orthorhombic V3Pb (Cmcm) by DFT-PBEsol → wavenumber of the lowest-lying optical phonon at the Brillouin zone centre (negative if imaginary) 72.88 cm^-1
triclinic LiBaYICl5 (P1), fixed LiBaBiICl5 cell by DD-r2SCANH → calculated lowest direct bandgap 6.901 eV